DFT results

MnCoZn2 (P4/mmm) by DFT-PBEsol (remark: doubtful) → magnetocrystalline anisotropy energy (positive for an easy axis) 0.001 meV per atom, E_MCA/V (easy axis positive) 0.018 MJ/m³
FeCoPt2Ni2 (P-6m2), 1 + 1 superlattice by DFT-PBEsol (remark: doubtful) → magnetocrystalline anisotropy energy (positive for an easy axis) -2.253 meV per atom, E_MCA/V (easy axis positive) -29.27 MJ/m³